Simulation summary

## Sc2ZrTi3Nb2C8 [C2/m]
r2SCAN meta-GGA results
volume: 11.3 Å³ per atom

## magnesium cadmium zinc oxide MgCdZnO3 [P63mc, hexagonal], Zn_i⁰ center, 48-atom host supercell
SCAN+rVV10 results
calculated widest gap near the Fermi level: 0.231 eV
calculated gap between filled and empty levels: 0.000 eV

## ZrTi2PdSi4 [Pm], Ge substituting for Si (next to 2 Pd, 2 Si and 4 Ti), 25% Ge
WC results
density of states within about 0.4 eV of the Fermi level: 0.488 states/eV per atom

## HoSI [Pmmn, orthorhombic], ultrathin sheet, number of layers: 1
BLYP+U+D3(BJ) results
largest spin moment on one atom: 3.987 μB